Calculated properties

r2SCAN gives Gd3ZrO (space group No. 221) a magnitude of e²qQ/h at the Zr site of 1.46 MHz, a highest pure quadrupole resonance frequency of zirconium of 0.439 MHz, a V_zz(O) of -0.43 ×10²¹ V/m², an oxygen electric field gradient (EFG) asymmetry parameter of 0.00, a magnitude of e²qQ/h at the O site of 0.267 MHz and a highest pure quadrupole resonance frequency of oxygen of 0.080 MHz. r2SCAN predicts that Zr6ZnO (space group No. 2) has a magnitude of e²qQ/h at the O site of 0.972 MHz and a highest pure quadrupole resonance frequency of oxygen of 0.263 MHz. r2SCAN gives Zr6CuBi2 (space group P-62m) a magnitude of e²qQ/h at the Bi site of 80.1 MHz and a highest pure quadrupole resonance frequency of bismuth of 13.4 MHz. r2SCAN+rVV10 gives RbKGeSe2S (space group No. 12) a magnitude of e²qQ/h at the K site of 1.24 MHz, a highest pure quadrupole resonance frequency of potassium of 0.701 MHz, a V_zz(Ge) of -8.96 ×10²¹ V/m², a germanium electric field gradient (EFG) asymmetry parameter of 0.72, a magnitude of e²qQ/h at the Ge site of 42.4 MHz and a highest pure quadrupole resonance frequency of germanium of 6.77 MHz. r2SCAN gives Hf3NiRh2InAl2 (space group No. 38) a magnitude of e²qQ/h at the Al site of 3.42 MHz and a highest pure quadrupole resonance frequency of aluminum of 0.948 MHz. r2SCAN gives SrIr3Ga4 (space group P4/mmm) a magnitude of e²qQ/h at the Ga site of 3.67 MHz and a highest pure quadrupole resonance frequency of gallium of 1.85 MHz. r2SCAN gives Y3PdAl2 (space group No. 123) a magnitude of e²qQ/h at the Al site of 0.960 MHz and a highest pure quadrupole resonance frequency of aluminum of 0.288 MHz. r2SCAN gives CaPd2In7 (space group No. 139) a magnitude of e²qQ/h at the Pd site of 23.5 MHz and a highest pure quadrupole resonance frequency of palladium of 7.05 MHz. r2SCAN gives La3PdZn2 (space group No. 123) a magnitude of e²qQ/h at the Zn site of 2.46 MHz and a highest pure quadrupole resonance frequency of zinc of 0.738 MHz. r2SCAN+rVV10 predicts that Cs2PdI2Br2 (space group No. 25) has a magnitude of e²qQ/h at the Br site of 250 MHz and a highest pure quadrupole resonance frequency of bromine of 126 MHz. r2SCAN+U predicts that BaMnP2O7 (space group No. 14) has a magnitude of e²qQ/h at the Mn site of 54.1 MHz and a highest pure quadrupole resonance frequency of manganese of 16.1 MHz. r2SCAN+rVV10 predicts that C14H10ClNO2 (space group No. 2) has a magnitude of e²qQ/h at the Cl site of 70.7 MHz and a highest pure quadrupole resonance frequency of chlorine of 35.4 MHz. r2SCAN+rVV10 gives KTaS4 (space group C2/c) a magnitude of e²qQ/h at the Ta site of 1569 MHz and a highest pure quadrupole resonance frequency of tantalum of 308 MHz. r2SCAN predicts that LaAu2ZnSi (space group No. 119) has a magnitude of e²qQ/h at the Zn site of 4.45 MHz, a highest pure quadrupole resonance frequency of zinc of 1.34 MHz, a V_zz(Si) of -1.72 ×10²¹ V/m² and a silicon electric field gradient (EFG) asymmetry parameter of 0.00. r2SCAN predicts that CuScAs2O7 (space group No. 5) has a magnitude of e²qQ/h at the Sc site of 10.8 MHz, a highest pure quadrupole resonance frequency of scandium of 2.32 MHz, a V_zz(As) of 11.4 ×10²¹ V/m², an arsenic electric field gradient (EFG) asymmetry parameter of 0.02, a magnitude of e²qQ/h at the As site of 85.6 MHz and a highest pure quadrupole resonance frequency of arsenic of 42.8 MHz. r2SCAN gives La2ScPt4Si3 (space group No. 115) a magnitude of e²qQ/h at the Sc site of 21.8 MHz and a highest pure quadrupole resonance frequency of scandium of 4.67 MHz. r2SCAN+rVV10 gives CsLiThTe3 (space group No. 63) a magnitude of e²qQ/h at the Li site of 0.037 MHz, a highest pure quadrupole resonance frequency of lithium of 0.020 MHz, a V_zz(Th) of -6.98 ×10²¹ V/m², a thorium electric field gradient (EFG) asymmetry parameter of 0.90, a magnitude of e²qQ/h at the Th site of 525 MHz and a highest pure quadrupole resonance frequency of thorium of 141 MHz. r2SCAN predicts that Ba2SrPd4Sn3 (space group P-4m2) has a magnitude of e²qQ/h at the Sr site of 77.9 MHz and a highest pure quadrupole resonance frequency of strontium of 13.0 MHz. r2SCAN gives SrPdAuSi2 (space group No. 119) a magnitude of e²qQ/h at the Pd site of 30.6 MHz, a highest pure quadrupole resonance frequency of palladium of 9.18 MHz, a V_zz(Si) of 1.05 ×10²¹ V/m² and a silicon electric field gradient (EFG) asymmetry parameter of 0.73. r2SCAN predicts that Y2FeRu3 (space group No. 166) has a magnitude of e²qQ/h at the Ru site of 37.9 MHz and a highest pure quadrupole resonance frequency of ruthenium of 10.7 MHz. r2SCAN+rVV10 gives C18H12CoN2S2 (space group No. 14) a magnitude of e²qQ/h at the Co site of 160 MHz, a highest pure quadrupole resonance frequency of cobalt of 33.0 MHz, a V_zz(S) of 17.9 ×10²¹ V/m², a sulfur electric field gradient (EFG) asymmetry parameter of 0.43, a magnitude of e²qQ/h at the S site of 30.0 MHz and a highest pure quadrupole resonance frequency of sulfur of 15.5 MHz. r2SCAN gives NaRuO3 (space group R-3) a magnitude of e²qQ/h at the Ru site of 59.3 MHz, a highest pure quadrupole resonance frequency of ruthenium of 17.8 MHz, a V_zz(O) of -4.45 ×10²¹ V/m², an oxygen electric field gradient (EFG) asymmetry parameter of 0.92, a magnitude of e²qQ/h at the O site of 2.75 MHz and a highest pure quadrupole resonance frequency of oxygen of 0.738 MHz. r2SCAN predicts that NbAu4Zn (space group No. 123) has a magnitude of e²qQ/h at the Zn site of 2.11 MHz and a highest pure quadrupole resonance frequency of zinc of 0.633 MHz. r2SCAN gives LaMgRu (space group Cmce) a magnitude of e²qQ/h at the Mg site of 14.2 MHz, a highest pure quadrupole resonance frequency of magnesium of 4.09 MHz, a V_zz(Ru) of 15.2 ×10²¹ V/m², a ruthenium electric field gradient (EFG) asymmetry parameter of 0.34, a magnitude of e²qQ/h at the Ru site of 169 MHz and a highest pure quadrupole resonance frequency of ruthenium of 49.6 MHz. r2SCAN gives Hf2Ni2Pd (space group P4/mbm) a magnitude of e²qQ/h at the Ni site of 31.4 MHz, a highest pure quadrupole resonance frequency of nickel of 15.7 MHz, a V_zz(Pd) of 10.7 ×10²¹ V/m², a palladium electric field gradient (EFG) asymmetry parameter of 0.00, a magnitude of e²qQ/h at the Pd site of 171 MHz and a highest pure quadrupole resonance frequency of palladium of 51.2 MHz. r2SCAN gives La2RuGe (space group No. 11) a magnitude of e²qQ/h at the Ge site of 19.2 MHz and a highest pure quadrupole resonance frequency of germanium of 3.15 MHz. r2SCAN+U predicts that Bi2MgCoO6 (space group No. 14) has a magnitude of e²qQ/h at the Mg site of 2.17 MHz, a highest pure quadrupole resonance frequency of magnesium of 0.596 MHz, a V_zz(Co) of -0.98 ×10²¹ V/m², a cobalt electric field gradient (EFG) asymmetry parameter of 0.77, a magnitude of e²qQ/h at the Co site of 9.96 MHz and a highest pure quadrupole resonance frequency of cobalt of 2.00 MHz. r2SCAN gives Fe2RuGe (space group No. 47) a magnitude of e²qQ/h at the Ge site of 32.6 MHz and a highest pure quadrupole resonance frequency of germanium of 5.39 MHz. r2SCAN gives MgTiB4 (space group No. 191) a magnitude of e²qQ/h at the Ti site of 15.8 MHz, a highest pure quadrupole resonance frequency of titanium of 3.39 MHz, a V_zz(B) of 0.89 ×10²¹ V/m², a boron electric field gradient (EFG) asymmetry parameter of 0.00, a magnitude of e²qQ/h at the B site of 0.872 MHz and a highest pure quadrupole resonance frequency of boron of 0.436 MHz. r2SCAN+rVV10 predicts that RbNaHfCl6 (space group No. 163) has a magnitude of e²qQ/h at the Na site of 0.562 MHz, a highest pure quadrupole resonance frequency of sodium of 0.281 MHz, a V_zz(Hf) of -1.48 ×10²¹ V/m², a hafnium electric field gradient (EFG) asymmetry parameter of 0.00, a magnitude of e²qQ/h at the Hf site of 120 MHz and a highest pure quadrupole resonance frequency of hafnium of 25.8 MHz. r2SCAN+rVV10 gives Fr3InAs2 (space group No. 72) a magnitude of e²qQ/h at the As site of 120 MHz and a highest pure quadrupole resonance frequency of arsenic of 60.5 MHz. r2SCAN predicts that LiAg3O2 (space group No. 72) has a magnitude of e²qQ/h at the O site of 1.36 MHz and a highest pure quadrupole resonance frequency of oxygen of 0.406 MHz.